compound & space group & theory & maximum longitudinal piezoelectric modulus e [C m⁻²] & highest longitudinal piezoelectric charge constant d [pC/N] & maximum shear piezoelectric charge constant [pC/N] & hydrostatic piezoelectric strain coefficient (magnitude) [pC/N] & longitudinal piezoelectric g constant maximised over direction [mV m/N] & maximum k_t² [%] \\
\hline
CuSiAsS & R3m & r2SCAN meta-GGA & 0.16 & 1.3 & 2.4 & 0.4 & 12.8 & 0.1 \\
tetragonal spinel zinc germanate & - & r2SCAN meta-GGA & 0.00 & 0.0 & 0.1 & 0.0 & 0.0 & 0.0 \\
CdTe & P6422 & r2SCAN+rVV10 and r2SCAN & 0.00 & 0.0 & 15.9 & 0.0 & 0.0 & 0.0 \\
RbFeH$_{2}$P$_{2}$O$_{6}$ & P6$_{3}$mc & r2SCAN+U and HSE06 & 0.28 & 7.8 & 11.2 & 6.4 & 163 & 4.2 \\
TaSr$_{2}$N$_{3}$ & Cmc2$_{1}$ & r2SCAN meta-GGA & 1.06 & 21.7 & 25.2 & 4.5 & 149 & 8.6 \\
platinum disulfide & P6$_{3}$mc & r2SCAN+rVV10 and r2SCAN & 0.20 & 5.9 & 10.4 & 5.2 & 83.9 & 1.4 \\
ZnFeTiP$_{3}$O$_{12}$ & R3c & r2SCAN+U and HSE06 & 0.21 & 1.3 & 1.2 & 0.6 & 13.9 & 0.2 \\
Cu2BeSnS4 & I-42m & r2SCAN meta-GGA & 0.12 & 1.2 & 2.8 & 0.0 & 11.6 & 0.1 \\
Li3FeF6 & Pna21 & r2SCAN+U and HSE06 & 0.19 & 2.1 & 4.6 & 1.3 & 25.9 & 0.4 \\
KCdCO$_{3}$F & P-6c2 & r2SCAN meta-GGA & 0.15 & 3.9 & 7.9 & 0.0 & 50.1 & 0.4 \\
Bi3AlS6 & Cmc21 & r2SCAN+rVV10 and r2SCAN & 1.45 & 33.4 & 76.5 & 16.2 & 60.6 & 3.4 \\
Hf2TiPd4Sb4 & I-42m & r2SCAN meta-GGA & 0.03 & 0.2 & 0.8 & 0.0 & 1.2 & 0.0 \\
SnAg$_{2}$BaSe$_{2}$S$_{2}$ & C2 & r2SCAN+rVV10 and r2SCAN & 0.28 & 8.2 & 15.3 & 4.3 & 72.8 & 1.4 \\
CuNiV4O12 & C2 & r2SCAN+U and HSE06 & 0.14 & 1.5 & 4.9 & 0.6 & 19.3 & 0.2 \\
Zn(NH3)CO3 & Pna21 & r2SCAN+rVV10 and r2SCAN & 0.29 & 11.9 & 15.4 & 10.2 & 271 & 5.4 \\
ordered Ge$_{0.1875}$Si$_{0.8125}$ & P1 & r2SCAN meta-GGA & 0.00 & 0.0 & 0.0 & 0.0 & 0.2 & 0.0 \\
Bi$_{2}$Te$_{2}$S & R3m & r2SCAN+rVV10 and r2SCAN & 1.01 & 34.1 & 64.1 & 19.7 & 120 & 8.1 \\
SnRbIO$_{6}$ & P6$_{3}$22 & r2SCAN meta-GGA & 0.00 & 0.0 & 1.1 & 0.0 & 0.0 & 0.0 \\
GaBiTe & Pm & r2SCAN+rVV10 and r2SCAN & 0.29 & 12.2 & 21.0 & 9.3 & 131 & 3.4 \\
Sc$_{3}$BO$_{6}$ & Cmc2$_{1}$ & r2SCAN meta-GGA & 0.99 & 4.8 & 8.1 & 4.9 & 33.5 & 2.4 \\
CuPt-ordered GaAs$_{0.5}$P$_{0.5}$ & R3m & r2SCAN meta-GGA & 0.23 & 1.7 & 3.0 & 0.1 & 15.8 & 0.3 \\
cadmium sulfide & R3m & r2SCAN+rVV10 and r2SCAN & 0.45 & 9.5 & 15.4 & 0.2 & 111 & 2.6 \\
ordered Mg$_{0.5}$Cd$_{0.5}$SnP$_{2}$ & I-4 & r2SCAN+rVV10 and r2SCAN & 0.14 & 1.8 & 3.2 & 0.0 & 17.2 & 0.2 \\
Li$_{5}$Rb$_{2}$B$_{7}$O$_{14}$ & Ama2 & r2SCAN meta-GGA & 0.51 & 3.1 & 4.2 & 0.3 & 54.2 & 2.5 \\
In3AlSb4 & P-43m & r2SCAN+rVV10 and r2SCAN & 0.12 & 1.9 & 3.3 & 0.0 & 13.9 & 0.1 \\
gold(III) oxide & Fdd2 & r2SCAN meta-GGA & 0.42 & 3.8 & 8.1 & 1.4 & 43.4 & 1.4 \\
Al$_{2}$MgTeSe$_{3}$ & P1 & r2SCAN+rVV10 and r2SCAN & 0.23 & 4.4 & 8.6 & 0.7 & 61.6 & 1.0 \\
Co$_{2}$NbScSb$_{2}$ & Pmn2$_{1}$ & r2SCAN meta-GGA & 0.80 & 5.0 & 8.9 & 0.8 & 20.5 & 1.1 \\
Gd3Lu5O12 & P1 & r2SCAN and HSE06 & 0.10 & 0.5 & 0.8 & 0.3 & 4.2 & 0.0 \\
Cd$_{2}$HgTe$_{3}$ & Cmc2$_{1}$ & r2SCAN+rVV10 and r2SCAN & 0.09 & 3.1 & 7.2 & 1.1 & 27.1 & 0.1 \\
PdFeHf$_{2}$Sb$_{2}$ & I-42d & r2SCAN meta-GGA & 0.48 & 3.3 & 8.3 & 0.0 & 14.1 & 0.4 \\
Ag2CdSiTeSe3 & Cm & r2SCAN+rVV10 and r2SCAN & 0.26 & 8.2 & 14.1 & 0.7 & 86.6 & 0.9 \\